{"compound": "amorphous mixed oxide of indium, gallium and zinc in the atomic proportions 2:1:3", "system": "Zn atom (neighbours O at 1.98, 2.01, 2.03 and 2.03 Å; nearest metal Zn at 2.90 Å; 1.84 Å from the defect) at an O vacancy (charge +2; the missing O was bonded to 1 In, 1 Ga and 2 Zn; nearest metals Zn at 1.8 Å, In at 2.1 Å, Zn at 2.5 Å, Ga at 2.7 Å and Zn at 3.1 Å)", "method": "HSE06 ΔSCF on r²SCAN geometries", "remark": "not checked against measurements; a learned potential made the glass; includes a lasting rearrangement of the glass; without the cell's charged background, about 0.2 eV higher per unit of positive charge", "E_B(Zn 2p) − ⟨E_B(Zn 2p, defect-free film)⟩ [eV]": 0.92}
{"compound": "beta-N4Si3", "space_group": "P63/m", "system": "complex of a P atom occupying a Si lattice site and an interstitial O atom, charge 0, spin 1/2, about Cs symmetry, nucleus: Si with 4 N at 1.73 to 1.75 Å, 3.34 Å from the atom with the most spin, mean of 2 alike", "method": "DD-PBE0 on HSE06 geometries", "remark": "the isotropic part lacks core polarization", "A_iso(²⁹Si) [MHz]": 2.29, "²⁹Si dipolar hyperfine coupling T (A∥ = a_iso + 2T) [MHz]": -0.52}
{"compound": "(2×1)-reconstructed Si(100) surface with each dimer atom capped by a single F", "system": "etch step (*O)2(*SiF)SiF + F2(g) → (*O)2SiF2 + *SiF2 (F2 breaking the Si-Si dimer bond; O inserted in two of its back bonds), simulation cell of 1.18 nm²", "method": "r²SCAN+rVV10", "length of the new Si-F bond in the product (shorter of two) [Å]": 1.56, "length of the new Si-F bond in the product (longer of two) [Å]": 1.59}
{"compound": "polar Pca2₁ phase of HfO2 with 6.25 cat.% Y and compensating vacancies on 1.56% of O sites, the Y filling adjacent cation planes perpendicular to b in turn", "system": "shift-across path via Pbcm (O crosses the cation planes), homogeneous reversal, Hf30Y2O63 cell, zero stress", "method": "DFT-PBEsol", "remark": "not checked against measurements", "polarization switching barrier [meV per formula unit]": 167.5, "E_reversed − E_initial (dopants fixed in place) [meV per formula unit]": -0.1, "½ΔP on switching, c-axis component [μC cm⁻²]": 66.9}